Q: What does v2-sregTM give for monoclinic Sn2Si3C3 (space group Pm) (-0.5% biaxial strain in the (100) plane)?
A: The near-Fermi-level density of states (DOS, window half-width ≈ 0.2 eV) is 0.189 states/eV per atom.

Q: What does HSE12s give for cubic SnTa3 (space group Pm-3n) (-2.4% biaxial strain in the (001) plane)?
A: The near-Fermi-level density of states (DOS, window half-width ≈ 0.2 eV) is 0.783 states/eV per atom, the E_strained − E_unstrained is 28.17 meV atom⁻¹ and the direction-averaged in-plane stress σip (positive for tension) is -10.35 GPa.

Task: estimate the vdW-DF-cx result for tetragonal Cu2RhHf3 (space group P4/mmm).
Answer: near-Fermi-level density of states (DOS, window half-width ≈ 0.2 eV) 1.080 states/eV per atom

Q: What does r2SCAN give for rhombohedral Zn2MgSr (space group R-3m)?
A: The near-Fermi-level density of states (DOS, window half-width ≈ 0.2 eV) is 0.515 states/eV per atom, the ⟨vF⟩ is 5.862 10⁵ m/s, the orientationally averaged unscreened plasma frequency is 5.213 eV, the Drude plasma frequency for light polarized in the basal plane is 5.803 eV, the Drude ħω_p (c-axis component) is 3.763 eV and the (ρλ)_avg over directions is 13.63 10⁻¹⁶ Ω m².

Task: estimate the rVV10 result for trigonal WSnS3Se (space group P3m1).
Answer: near-Fermi-level density of states (DOS, window half-width ≈ 0.2 eV) 0.320 states/eV per atom, shear modulus (VRH average) 24.28 GPa, polycrystalline Young's modulus (Hill) 61.35 GPa, second-order elastic constant C11 133.8 GPa, second-order elastic constant C12 35.11 GPa and second-order elastic constant C13 16.57 GPa

Task: estimate the r2SCAN result for tetragonal Fe4Cr (space group I4/mmm) (remark: doubtful).
Answer: near-Fermi-level density of states (DOS, window half-width ≈ 0.2 eV) 0.644 states/eV per atom, spin polarisation of the electronic states near the Fermi level -16.45 % and largest single-site spin moment (m_max) 2.769 μ_B

Q: What does LDA give for orthorhombic IrRuY (space group Imma) (+3% biaxial strain in the (001) plane, other dimensions held)?
A: The near-Fermi-level density of states (DOS, window half-width ≈ 0.2 eV) is 1.062 states/eV per atom.

Q: What does PBEsol give for Sr2MgAlIn2 (space group Cm) (+0.75% uniaxial strain along [010])?
A: The near-Fermi-level density of states (DOS, window half-width ≈ 0.2 eV) is 0.428 states/eV per atom, the E_strained − E_unstrained is 0.336 meV atom⁻¹ and the uniaxial stress σ (positive in tension) is 0.480 GPa.